Compound & Case & Method & Remark & Surface stress along the cell's 5.23 Å edge (positive if tensile) [N/m] & Surface stress perpendicular to the cell's 5.23 Å edge (positive if tensile) [N/m] & Magnitude of the shear surface stress along the cell's 5.23 Å edge [N/m] \\
\hline
freestanding ZrO$_{2}$ membrane with (-101) faces and 8 cation layers, derived from the monoclinic P21/c polymorph & each face losing 3 O per 35 Å² and gaining 2 F for every O lost & r2SCAN+rVV10 & not checked against measurements & -1.13 & -1.02 & 0.01 \\